First-principles data

gas-phase dissociative ionization e⁻ + tBu-dad → (CH3)3CNCHCNC(CH3)3 + H⁺ + 2 e⁻, parent molecule: 1,4-di-tert-butyl-1,4-diazabutadiene | PBE0-D3(BJ)//ωB97X-D3(BJ) | thermochemical threshold energy at 0 K 17.43 eV
electron-induced dipolar dissociation of gaseous W(O)H into O⁻ and WH⁺ | ωB97M-V//ωB97X-D3(BJ) (remark: not checked against measurements) | thermochemical threshold energy at 0 K 13.55 eV
gas-phase dissociative electron attachment e⁻ + SiH2(NMe2)2 → SiH2(NMe2) + NMe2⁻ | ωB97M-V//ωB97X-D3(BJ) (remark: not checked against measurements) | thermochemical threshold energy at 0 K 3.52 eV
fragmentation of gaseous Ir(CO)3(NO) into Ir(CO)3 and NO⁻ upon electron capture | PBE0-D3(BJ)//ωB97X-D3(BJ) (remark: not checked against measurements) | thermochemical threshold energy at 0 K 1.83 eV
the gas-phase dissociative ionization e⁻ + Mo(NH2) → Mo⁺ + NH2 + 2 e⁻ | r2SCAN-D4//ωB97X-D3(BJ) (remark: not checked against measurements; a structure keeps a stray imaginary mode) | thermochemical threshold energy at 0 K 10.07 eV
the gas-phase dissociative electron attachment e⁻ + AuMe(PMe3) → Au(PMe3) + CH3⁻ | PBE0-D3(BJ)//ωB97X-D3(BJ) (remark: not checked against measurements) | thermochemical threshold energy at 0 K 3.26 eV
gas-phase ion-pair formation e⁻ + Ir(hfac)(C2H4) → Ir(C2H4)⁺ + hfac⁻ + e⁻, hfac: hexafluoroacetylacetonato | ωB97M-V//ωB97X-D3(BJ) (remark: not checked against measurements) | thermochemical threshold energy at 0 K 7.36 eV
gas-phase EI fragmentation SiClI3 + e⁻ → [SiClI2]⁺ + I + 2e⁻ | CCSD(T)//ωB97X-D3(BJ) (remark: not checked against measurements) | thermochemical threshold energy at 0 K 10.20 eV
the gas-phase dissociative electron attachment e⁻ + InMe2(vinyl) → InMe2⁻ + C2H3 | ωB97M-V//ωB97X-D3(BJ) (remark: not checked against measurements) | thermochemical threshold energy at 0 K 1.87 eV
gas-phase dissociative ionization e⁻ + WMe4 → WMe3⁺ + CH3 + 2 e⁻ | ωB97M-V//ωB97X-D3(BJ) (remark: not checked against measurements; a ground state's spin is unsure) | thermochemical threshold energy at 0 K 9.92 eV
gas-phase dissociative electron attachment e⁻ + GeCl2(PMe3) → GeCl2⁻ + PMe3 | ωB97M-V//ωB97X-D3(BJ) (remark: not checked against measurements) | thermochemical threshold energy at 0 K -0.35 eV
gas-phase dissociative ionization e⁻ + Si(tBu)Cl2 → SiCl2 + tBu⁺ + 2 e⁻ | CCSD(T)//ωB97X-D3(BJ) (remark: not checked against measurements) | thermochemical threshold energy at 0 K 8.53 eV
gas-phase Rh(CO)⁺ production via e⁻ + Rh(CO)(N2) → Rh(CO)⁺ + N2 + 2e⁻ | CCSD(T)//ωB97X-D3(BJ) (remark: not checked against measurements; some of this molecule's thresholds have a large triples correction) | thermochemical threshold energy at 0 K 8.70 eV
gas-phase C2F5⁺ production via e⁻ + C2F5CN → C2F5⁺ + CN + 2e⁻, parent molecule: pentafluoropropionitrile | ωB97M-V//ωB97X-D3(BJ) | thermochemical threshold energy at 0 K 14.12 eV
gas-phase dissociative electron attachment e⁻ + MoO(Me-amd)2 → MoO(Me-amd) + Me-amd⁻, Me-amd: N,N'-dimethylacetamidinato | ωB97M-V//ωB97X-D3(BJ) (remark: not checked against measurements) | thermochemical threshold energy at 0 K 3.01 eV
Ti(SH)⁺ + SH⁻ channel in the electron-impact ion-pair dissociation of gas-phase Ti(SH)2 | ωB97M-V//ωB97X-D3(BJ) (remark: not checked against measurements) | thermochemical threshold energy at 0 K 8.08 eV
gas-phase ion-pair formation e⁻ + ZrCl2(OEt) → ZrCl2⁻ + OEt⁺ (rearranged) + e⁻ | PBE0-D3(BJ)//ωB97X-D3(BJ) (remark: not checked against measurements) | thermochemical threshold energy at 0 K 10.21 eV
the gas-phase dissociative electron attachment e⁻ + AlH3(SMe2) → AlH2(SMe2) + H⁻ | r2SCAN-D4//ωB97X-D3(BJ) (remark: not checked against measurements) | thermochemical threshold energy at 0 K 2.79 eV
the gas-phase dissociative electron attachment e⁻ + PdF3 → PdF2⁻ + F | r2SCAN-D4//ωB97X-D3(BJ) (remark: not checked against measurements) | thermochemical threshold energy at 0 K -0.72 eV
dissociative attachment of a free electron to InHI (gas phase, products InI⁻ and H) | r2SCAN-D4//ωB97X-D3(BJ) (remark: not checked against measurements) | thermochemical threshold energy at 0 K 0.23 eV
RuF⁺ + NH2⁻ channel in the electron-impact ion-pair dissociation of gas-phase RuF(NH2) | CCSD(T)//ωB97X-D3(BJ) (remark: not checked against measurements) | thermochemical threshold energy at 0 K 10.92 eV
gas-phase dissociative ionization e⁻ + GaF3(NCMe) → GaF3 + MeCN⁺ + 2 e⁻, NCMe: acetonitrile | ωB97M-V//ωB97X-D3(BJ) (remark: not checked against measurements) | thermochemical threshold energy at 0 K 13.02 eV
the gas-phase dissociative electron attachment e⁻ + MnH(CO)5 → Mn(CO)5 + H⁻ | B2GP-PLYP-D3(BJ)//ωB97X-D3(BJ) (remark: not checked against measurements) | thermochemical threshold energy at 0 K 2.03 eV
the gas-phase dissociative ionization e⁻ + ZnCl(OH) → ZnCl + OH⁺ + 2 e⁻ | r2SCAN-D4//ωB97X-D3(BJ) (remark: not checked against measurements) | thermochemical threshold energy at 0 K 17.02 eV